First-principles data

HSE06 predicts that SrLaAg2Ga2 (P-3m1) has a computed energy band gap of 0.0 eV.

PBEsol+D3 predicts that zinc-blende AlP (F-43m) (+2% uniaxial strain along [110]) has a strain energy of 2.930 meV atom⁻¹ and a σ (uniaxial, tension positive) of 2.338 GPa.

r2SCAN+D3(BJ) predicts that Au2SnGeTe4 (Fmm2) (remark: doubtful: it includes the strain energy of another functional's geometry) has a ΔH_f of 0.0 eV/atom.

rev-vdW-DF2 predicts that Na3Ag3Sb2 (R-3m) (+2% uniaxial strain along [0001], other dimensions held) has a computed energy band gap of 0.3 eV.